DFT (r2SCAN) gives monoclinic La4LuBiV6O24 (C2) a pressure derivative of the highest zone-centre vibrational frequency of 3.71 cm⁻¹ per GPa, a Grüneisen constant of the highest-wavenumber vibration at the Brillouin zone centre of 0.56, a pressure coefficient of the highest-frequency Raman mode of 3.71 cm⁻¹ per GPa, a γ_min for Γ-point modes with ω > 50 cm⁻¹ of 0.04, a bulk modulus under hydrostatic pressure of 134 GPa and a frequency of the highest optical mode at q = 0 neglecting LO–TO splitting of 883 cm^-1. DFT (r2SCAN) predicts that orthorhombic MnBe2Al4 (Cmcm) has a maximum local magnetic moment of 1.51 μB, a magnetic polarization J of 0.18 T, a magnitude of the spin polarization at the Fermi level of 30 % and an E(lowest non-FM order) − E(FM) of 15 meV per magnetic atom. r²SCAN+U predicts that FePdPtScO6 (Cccm) has a maximum local magnetic moment of 3.97 μB, a magnetic polarization J of 0.00 T and an E(lowest non-FM order) − E(FM) of -10.1 meV per magnetic atom. DFT (r2SCAN) gives tetragonal ReAl2Si (P42/mnm) a calculated energy gap of 0.59 eV. DFT (r2SCAN) gives the (110) surface of TlAlGe2O6 (I41/a) a valence band maximum below the vacuum level of 6.07 eV. hybrid DFT (HSE06) gives Pb2HfO6 (Pnnm) a formation energy of -1.69 eV per atom. r²SCAN+rVV10 predicts that a (102) slab of tetragonal NbF4 (I4/mmm) has a specific surface energy of 0.41 J m-2. r²SCAN+D4 gives tetragonal TiTe (P4/nmm) a density ρ of 6.37 g/cc, an energy above the lowest-energy combination of other phases of 48 meV/atom and a density of states at the Fermi level of 0.48 per eV per atom. revTPSS gives orthorhombic PbBrF (Pnma) a formation energy of -1.64 eV per atom. r²SCAN+U predicts that the (110) surface of GeWO4 (P213) has a specific surface energy of 0.25 J m-2. DFT (PBEsol) gives trigonal MoTe3O9 (P31c) an average volume per atom of 13.8 Å³/atom. r²SCAN, quasi-harmonic to first order gives rhombohedral CaZr(BO3)2 (R-3) a r2SCAN-calculated average linear thermal expansivity at T = 300 K of 5.8 ppm/K, a linear thermal expansivity α averaged from 300 K to 1000 K using the r2SCAN meta-GGA of 7.1 ppm/K, a Grüneisen γ (300 K, r²SCAN) of 0.84 and a constant-volume thermal pressure coefficient at 300 K from the r2SCAN functional of 1.97 MPa/K.